Calculated properties

We ran DFT (PBEsol) on Zr2PtPd in Cmmm, orthorhombic and found that its mean density of states in a window of roughly ±0.2 eV centred on E_F is 1.034 states/eV per atom, its ⟨v_F⟩ is 4.537 10⁵ m/s, its direction-averaged ω_p is 6.421 eV and its ρ_0λ averaged over transport directions is 6.655 10⁻¹⁶ Ω m².
We ran r2SCAN meta-GGA on Sc2AgGa3 in Pmm2, orthorhombic (at 8 GPa) and found that its computed bandgap is 0.00 eV.
When TiTaGe in Pmmn, orthorhombic is calculated with DFT (PBEsol), the mean density of states in a window of roughly ±0.2 eV centred on E_F is 0.670 states/eV per atom, the shear modulus (VRH average) is 61.85 GPa, the isotropic Young's modulus in the Voigt–Reuss–Hill (VRH) scheme is 164.5 GPa, the direction-averaged ω_p is 3.737 eV, the ρ_0λ averaged over transport directions is 14.20 10⁻¹⁶ Ω m² and the ν (Hill average) is 0.330.
When MgZrRhAl in F-43m, cubic is calculated with PET-OMat-S (machine-learned potential), the bulk elastic modulus is 122 GPa.
When Mg3ZnO4 in Cmmm (at 4 GPa) is calculated with MS-B86bl, the volume per atom is 9.5 Å^3/atom.
When NbAsP in C2/m (+3.6% shear strain between [001] and [010]) is calculated with N12, the frequency of the lowest Γ-point optical mode (negative values denote imaginary frequencies) is 145.1 cm-1.
When InBiS2 in P2/c is calculated with optB86b-vdW (remark: doubtful: it includes the strain energy of another functional's geometry), the formation energy from the elements is -0.52 eV/atom.
We ran DFT (PBEsol) on CsK2Cu3As2 in R-3m, rhombohedral and found that its harmonic mean of the directional hole effective masses is 0.605 m0, its shear modulus (VRH average) is 14.88 GPa, its isotropic Young's modulus in the Voigt–Reuss–Hill (VRH) scheme is 37.61 GPa, its elastic stiffness coefficient c11 is 44.44 GPa, its elastic stiffness coefficient c12 is 14.12 GPa and its elastic stiffness coefficient c13 is 19.74 GPa.
We ran HSE12+SOC on PtSi2 in Fm-3m (remark: without LO-TO splitting) and found that its ω_max(Γ) is 321 cm-1.
We ran r2SCAN+SOC on Ta2RuV2N5 in P3m1, trigonal and found that its formation energy from the elements is -0.84 eV/atom.
We ran LDA+U+SOC on LuOs2Si2 in I4/mmm, tetragonal and found that its computed bandgap is 0.00 eV.
When CaC2N2Se2 in C2/c, monoclinic is calculated with PET-OMat-S (machine-learned potential) (remark: without LO-TO splitting), the ω_max(Γ) is 2051 cm-1.
We ran AM05 on AgRhCo4Al6 in I4/mmm, tetragonal (remark: doubtful: it includes the strain energy of another functional's geometry) and found that its formation energy from the elements is -0.55 eV/atom.
We ran HSE06 hybrid DFT on GeSi4C in Cm, monoclinic (remark: without LO-TO splitting) and found that its ω_max(Γ) is 747 cm-1.
When HfPdNi in I4mm, tetragonal is calculated with AM05, the volume per atom is 15.0 Å^3/atom.
We ran DFT (PBEsol) on K3RbMgAs2 in R3m, rhombohedral and found that its Debye temperature Θ_D from the average sound velocity is 170.7 K.
We ran DD-r2SCANH on GaAl2P3 in P3m1, trigonal (-2.4% uniaxial strain along [0001], other dimensions held) and found that its computed bandgap is 2.22 eV.
When YAlGe in P-62m, hexagonal is calculated with HSE06 hybrid DFT, the computed bandgap is 0.00 eV.
When K2VI3F in Immm, orthorhombic is calculated with optB88-vdW, the net spin moment is 0.43 μB per atom.
We ran r2SCAN+D3(BJ)-ATM on BaMgO2 in P3_121, trigonal and found that its frequency of the lowest Γ-point optical mode (negative values denote imaginary frequencies) is 86.38 cm-1, its mean clamped-ion dielectric constant is 3.407, its static refractive index n(0) averaged over directions is 1.846 and its double refraction (n_e − n_o) is 0.021.
When antimony trisulfide (Sb2S3) in P2_1/c, monoclinic (-1.6% biaxial strain in the (010) plane) is calculated with HSE06+D3(BJ), the computed bandgap is 2.18 eV. When unstrained Sb2S3 (orthorhombic) is measured, the band gap is 1.7 eV (0 K, approximate).
We ran DFT-LDA on YGe2 in P6/mmm, hexagonal and found that its frequency of the lowest Γ-point optical mode (negative values denote imaginary frequencies) is 34.28 cm-1.
When Rb3K3OTe2 in Fmm2, orthorhombic is calculated with WC, the effective mass of electrons is 0.26 m0.
We ran DFT (PBEsol) on Hf3Pt3Ge2C in I-4m2, tetragonal (remark: without LO-TO splitting) and found that its ω_max(Γ) is 244 cm-1.
When KAgSiF6 in P312, trigonal (on the lattice of RbAgSiF6) is calculated with r2SCAN meta-GGA, the frequency of the lowest Γ-point optical mode (negative values denote imaginary frequencies) is 17.35 cm-1, the mean clamped-ion dielectric constant is 1.864, the static refractive index n(0) averaged over directions is 1.365 and the double refraction (n_e − n_o) is -0.048.
We ran TPSS on BeCN2 in I-4m2 (remark: doubtful) and found that its harmonic mean of the directional hole effective masses is 0.766 m0.
When VAuAl in P6_3/mmc, hexagonal is calculated with r2SCAN meta-GGA (remark: not the ground state), the net spin moment is 0.88 μB per atom.
When BaY2Ag3 in P4/mmm is calculated with PET-OMat-S (machine-learned potential), the shear modulus (VRH average) is 19.27 GPa, the isotropic Young's modulus in the Voigt–Reuss–Hill (VRH) scheme is 50.56 GPa, the elastic stiffness coefficient c11 is 67.36 GPa, the elastic stiffness coefficient c12 is 32.64 GPa, the elastic stiffness coefficient c13 is 33.00 GPa and the elastic stiffness coefficient c33 is 71.30 GPa.
When K2PbGeBr6 in R3, rhombohedral is calculated with PET-MAD-S 1.6 (machine-learned potential), the volume per atom is 35.6 Å^3/atom.
When LiHTe in P2_1/m, monoclinic is calculated with r2SCAN meta-GGA (remark: doubtful: it relaxed to a cell whose proportions differ from the given one's by over 8%), the harmonic mean of the directional hole effective masses is 0.506 m0, the shear modulus (VRH average) is 7.23 GPa, the isotropic Young's modulus in the Voigt–Reuss–Hill (VRH) scheme is 18.22 GPa, the ν (Hill average) is 0.259 and the isotropic aggregate V_P is 2.488 km s⁻¹.
We ran GFN1-xTB (tight binding) on ordered Si0.1Ge0.9 in I-4m2, tetragonal (+1.6% uniaxial strain along [110]) and found that its frequency of the lowest Γ-point optical mode (negative values denote imaginary frequencies) is 50.17 cm-1.
We ran r2SCAN meta-GGA on BaRu2SiP in I4mm, tetragonal and found that its D_calc is 6.560 g/cc, its average nearest-neighbour interatomic distance is 2.548 Å, its lattice constant a is 4.156 Å, its unit-cell edge length c is 11.68 Å and its ⟨d⟩ from the Ba site to its 22 NNs is 3.687 Å.